According to CCSD(T)//ωB97X-D3(BJ), cleavage of the SbFBr–Br bond in gas-phase SbFBr2 (remark: not checked against measurements) has a dissociation energy at 0 K of 2.86 eV. At the r²SCAN+rVV10//rev-vdW-DF2 level, Ru–CH2C(CH)CH2 bond cleavage in adsorbed Ru(CH2C(CH)CH2) on Ru(10-15), with both fragments staying adsorbed (remark: the same calculation in rev-vdW-DF2 missed its lab check; the barrier may be too low, as DFT didn't follow the whole path) shows an intrinsic activation energy of the surface step, from the adsorbed reactant of 0.60 eV. At the r²SCAN ΔSCF on r²SCAN+rVV10 geometries level, a surface Zn atom (bonded to 3 O, and to Br of the adsorbate; 1.4 Å below the adsorbate-free surface's top heavy atom; one of 2 alike) beside reacted HBr (split into Br (on Zn) and H (on O)) on hydroxyl-terminated wurtzite ZnO(0001) with bridging OH at a surface density of 5.6 nm⁻² (0.92 nm⁻² coverage) (remark: its lab check passed, but had no case like this; the slab has an unscreened polarization field; the slab's own field lowers the top's lines by roughly 0.2 eV against the substrate's; other products may be lower) shows a Zn 2p3/2 chemical shift referenced to the substrate's own Zn 2p3/2 line of 0.50 eV and a Zn 2p3/2 initial-state shift vs. the substrate line of 0.48 eV. According to HSE06 hybrid DFT, a chlorine-for-phosphorus substitution (ClP) in GaP (lowest-energy configuration for each charge state) (remark: not checked against measurements) has a hydrostatic strain-induced shift in formation energy for charge state q = 0 at ΔV/V = -1.5% of 37 meV, a hydrostatic strain-induced shift in formation energy for charge state q = 0 at ΔV/V = +1.5% of -44 meV, a strain-induced change in formation energy of the defect in charge state 0, most favourable orientation, (001) biaxial strain of -2% of -270 meV, a strain-induced change in formation energy of the defect in charge state 0, most favourable orientation, (001) biaxial strain of +2% of -214 meV, a strain-induced shift in formation energy for the lowest-energy defect orientation, uniaxial stress along [110], -1% strain, q = 0 of -129 meV and a strain-induced shift in formation energy for the lowest-energy defect orientation, uniaxial stress along [110], +1% strain, q = 0 of -56 meV. According to ωB97M-V//PBE0-D3(BJ), the gas-phase reaction HfCl3(NSi2H6) → HfCl3 + NSi2H6 (NSi2H6: disilylamido) (remark: not checked against measurements) has a bond dissociation enthalpy at 298 K of 479.0 kJ/mol, a ΔGr at 298 K and 1 bar of 422 kJ/mol, a ΔGr at 500 K and 1 bar of 383 kJ/mol and a ΔGr at 700 K and 1 bar of 344 kJ/mol. At the r²SCAN+rVV10 level, AlN (wurtzite), In content 16.7% of all cation sites, In in alternate (0001) layers only (relaxed lattice, Al40In8N48 simulation cell) (remark: this method missed its lab check) shows a k_t² of 5.3 %. According to r²SCAN ΔSCF on r²SCAN+rVV10 geometries, a surface Hf atom (bonded to 6 O, and to F of the adsorbate; 1.6 Å below the adsorbate-free surface's top heavy atom; one of 2 alike) beside intact adsorbed BF3 on monoclinic HfO2(-111) hydroxylated to 2.3 bridged and 2.3 terminal OH groups/nm² (0.76 nm⁻² coverage) (remark: its lab check passed, but had no case like this; less sure for a transition metal in a compound) has a Hf 4f7/2 chemical shift referenced to the substrate's own Hf 4f7/2 line of 0.41 eV, a Hf 4f7/2 initial-state shift vs. the substrate line of 0.23 eV and a core-hole screening contribution to the Hf 4f7/2 BE shift relative to the substrate signal of 0.18 eV. According to r²SCAN with half a core hole, an O atom (neighbours Ga at 1.80 Å (which has 4 O), Zn at 1.91 Å (4 O), In at 2.18 Å (5 O)) in InGaZnO4 in the amorphous state (quenched, defect-free, sample ID 1, 1 eV broadening applied, energy calibrant: measured ZnO peak) (remark: not checked against measurements; a learned potential made the glass) has a X-ray absorption cross-section σ at O K-edge peak 1 of 2 of 1.02 Mb and a X-ray absorption cross-section σ at the 2nd of 2 O K-edge peaks of 0.48 Mb. At the r²SCAN+rVV10 level, the antipolar Pbca polymorph of HfO2 containing 12.5% scandium in its cation sublattice and 6.25% fluorine in its anion sublattice (zero stress, one Hf28Sc4O60F4 special quasirandom structure (SQS)) (remark: not checked against measurements) shows a short lattice constant of the pseudocubic cell of 4.992 Å, a median of the three pseudocubic lattice parameters of 5.060 Å and a longest pseudocubic lattice constant of 5.214 Å. At the scalar-relativistic CCSD(T) level, an isolated pair of neutral Al and Mn atoms (lowest electronic state found, head-on collision, by centre-of-mass energy) (remark: not checked against measurements; less sure, as one determinant describes the pair poorly) shows an apsis of the collision at 30 eV of 1.166 Å. At the r2SCAN meta-GGA level, Cl substituting for Ti at the metastable form of the coincidence interface of C54 TiSi2(001) with N-terminated TiN(111) (1 solute per 1.38 nm², 7:19 surface-cell coincidence, twist 4.2°, TiN strain -3.1% and -3.6%, axes set so that a < b < c) (remark: not checked against measurements; an idealized interface, with no sites tried inside the TiN; the clean interface may be only metastable; the solute relaxes over 1 Å off that site) shows a min E_seg vs. substitutional solute in bulk TiSi2 (E_seg < 0: segregation favored) of -2.64 eV. At the HSE06 on r²SCAN geometries level, β-Ga2O3:F (C2/m, [F] = 9.5×10²⁰ cm⁻³, on 1.67% of O sites) (charge-neutral periodic doping, site bonded to 3 gallium atoms (1 tetrahedral), cell fixed to the undoped r2SCAN lattice, dopant site symmetry m, no spin-orbit interaction) (remark: this method missed its lab check; another form is close in energy, and other methods may prefer it) shows a computed host band gap change from the same number of free electrons alone (jellium countercharge, no dopant atoms) of -0.108 eV, an optical bandgap increase of the undoped host with as many excess electrons in a homogeneous neutralizing background of 0.978 eV, an optical effective mass of the undoped host with the same number of electrons added in a jellium background of 0.404 m_e and an intraband plasma frequency of the pure host at equal electron doping with a homogeneous neutralizing background of 1.80 eV. At the ωB97M-V/SMD//B3LYP-D4 level, the aqueous cleavage of the Si-C bond of Si(OH)3-CH2OH (a cluster model of a low-k film, as made or after a plasma) by HF (microsolvated by 3 extra waters, 1 mol/L etchant, associative route) (remark: this method missed its lab check) shows a reactant complex (RC) electronic energy relative to infinitely separated reactants of -39.1 kJ/mol, a relative electronic energy of TS1 (Si–F formation and 3 H transfers, separated reactants taken as zero) of 5.4 kJ/mol, an electronic energy of the adduct intermediate relative to the separated reactants of -53.2 kJ/mol, an electronic energy of the second transition state (Si–C bond breaking with 4 hydrogen transfers) with respect to the isolated reactants of 94.4 kJ/mol and a ΔEel(separated reactants → product complex) of -177.6 kJ/mol. At the r²SCAN-D4//ωB97X-D3(BJ) level, the electron-induced heterolytic cleavage TaHF2 → TaHF⁺ + F⁻ in the gas phase (remark: not checked against measurements; a ground state's spin is unsure) shows an Eth (thermochemical, 0 K) of 11.26 eV. According to r²SCAN with half a core hole, an O atom (neighbours Ga at 1.84 Å (which has 4 O), Zn at 1.92 Å (4 O), In at 2.17 Å (6 O), In at 2.59 Å (5 O); 2.63 Å from the defect) at an O vacancy (charge 0; the missing O was bonded to 2 In and 1 Ga; nearest metals In at 1.6 Å, In at 1.8 Å, In at 2.7 Å, Ga at 2.8 Å and Ga at 3.4 Å) in a-InGaZnO (In:Ga:Zn = 2:1:1) (remark: such values missed their lab check; a learned potential made the glass) has an O K-edge NEXAFS onset shift referenced to the same atom without the defect of -0.19 eV and an O K-edge absorption centroid shift relative to the same atom without the defect of -0.32 eV. At the r²SCAN ΔSCF on r²SCAN+rVV10 geometries level, a C atom (in C6H15HfO3; bonded to 3 H and C; one of 4 alike) of the adsorbed product of the step O-Hf(OiPr)3* + H2O → O-Hf(OH)(OiPr)2* + iPrOH (earlier: Hf(OiPr)4 monomer binds at O-H and loses OiPr as iPrOH) on α-cristobalite SiO2(101) with 4.9 Q³ silanols/nm² (0.61 nm⁻² coverage) (remark: not checked against measurements; the product may have lower forms) shows a core-level C 1s binding-energy shift (relative to C bonded to 3 H and C in gaseous Hf(OiPr)4) of -0.12 eV, an initial-state part of the C 1s shift (relative to C bonded to 3 H and C in gaseous Hf(OiPr)4) of 0.51 eV and a final-state (screening) part of the C 1s shift (relative to C bonded to 3 H and C in gaseous Hf(OiPr)4) of -0.63 eV. At the r²SCAN+rVV10 level, perovskite SrTiO3 with 3 Ba for Sr in 4 formula units (lowest arrangement found, (001) film at -2% biaxial strain, space group P4mm) (remark: not checked against measurements; for one orientation of the dopants) shows a maximum deviation of oxygen from its ideal crystallographic position of 0.05 Å. According to r²SCAN+rVV10, a vacuum-separated ZrO2 (011) slab containing 8 cation planes and constructed from the non-centrosymmetric orthorhombic structure (space group Pca2_1) (polar direction c, 38 Å² surface cell with 1 H⁺ attached to the negative face and 1 NH2⁻ to the positive face) (remark: not checked against measurements) has an average net cation charge from Bader analysis in cation layer 7, counted from the face with positive bound charge of 2.69 e and an average net cation charge from Bader analysis in cation layer 8, counted from the face with positive bound charge of 2.62 e. According to BEEF-vdW on rescaled rev-vdW-DF2 geometries, Si substituting for one Al atom in the top layer of Al/Co-terminated CoAl(110) (remark: the same calculation in rev-vdW-DF2 missed its lab check on pure metals) has an E_f(Si_Al) with respect to solid Si and Al of -0.28 eV and a segregation energy relative to the equivalent site 4.1 Å below the surface (negative if this site is favored) of -0.26 eV. According to LAK ΔSCF on r²SCAN geometries, an In atom (neighbours O at 2.10, 2.14, 2.15 and 2.29 Å; H at 1.85 Å; nearest metal Ga at 3.08 Å; 1.85 Å from the defect) at an O vacancy holding one H (charge +1; as H on metal; the missing O was bonded to 2 In and 2 Ga; nearest metals Ga at 1.8 Å, Ga at 2.2 Å, In at 2.3 Å, In at 2.7 Å and Ga at 3.5 Å) in amorphous In-Ga-O with In:Ga = 1:2 (remark: not checked against measurements; a learned potential made the glass; includes a lasting rearrangement of the glass; without the cell's charged background, about 0.2 eV higher per unit of positive charge) has a core-electron binding energy shift ΔCEBE of In 3d from the In mean in the defect-free film of 0.17 eV. At the harmonic transition-state theory on optB88-vdW//rev-vdW-DF2 level, the reaction cyclo[CCCHCHCH]* → CCHCHCHC* on Ru/Si-terminated CsCl-type RuSi(110) (remark: the same calculation in rev-vdW-DF2 missed its lab check on barriers) shows a log10 of the forward rate coefficient in s⁻¹ at 200 °C of 3.7, a log10 of the forward rate coefficient in s⁻¹ at 300 °C of 5.4, a log10 of the forward rate coefficient in s⁻¹ at 400 °C of 6.6 and a base-10 logarithm of the reverse reaction rate constant in s⁻¹ at 300 °C of 5.2. According to rev-vdW-DF2, Si2H6(ads) → SiH3SiH2(ads) + H(ads) on acetylacetonate-covered Ir(111) (3.1 ligands/nm²) (1.61 nm² cell, acac: acetylacetonate) (remark: the layer has a lower arrangement that the search missed; the barrier may be too high, as the path starts above the reactants' lowest state; the layer rearranges into a higher form than its reference, and a lower one may exist; the search may have missed a lower arrangement of the layer; the saddle is mainly another motion than the bond's breaking) has a Si–H distance in the transition state, breaking bond of 1.56 Å, a magnitude of the imaginary vibrational wavenumber at the saddle point, slab kept rigid of 76 cm-1, a net adsorbate charge at the transition state from Bader analysis of 0.01 e and a ZPE difference between transition state and initial state of -0.05 eV. At the rev-vdW-DF2 level, B6C in Cmcm (remark: not checked against measurements) shows a ΔfH at T = 298 K within the harmonic approximation of -0.040 eV atom⁻¹. According to HSE06-D3(BJ)//r²SCAN+rVV10, the etch step (*Ge)SiCl3 → *GeCl + SiCl2(g) (SiCl2 leaving; once the site has reacted with 2 Cl2) on dimerized Si0.5Ge0.5(100)-(2×1) with all dimer atoms singly capped by chlorine (at the Si that starts bonded to Cl at 2.07, Cl at 2.07, Cl at 2.08, Cl at 2.69 and Ge at 2.55 Å, whose 2.07 Å bond breaks, whose 2.55 Å bond breaks, 1.22 nm² cell) (remark: not checked against measurements; includes the strain of a crowded layer; one random arrangement of the alloy; other bonds change too) has a reaction energy (to the separated products, at the best site found) of 1.28 eV.